First-principles data

r2SCAN meta-GGA gives an In atom (bonded to 6 O at 2.10 to 2.30 Å) (the higher in coupling of 2 such) in amorphous In2O3 (defect-free, quenched sample 1) (remark: such values missed their lab check, which had only other elements; a learned potential made the glass) a ¹¹⁵In NMR quadrupolar coupling parameter C_Q of 180 MHz and an asymmetry parameter η of the electric field gradient tensor of 0.80.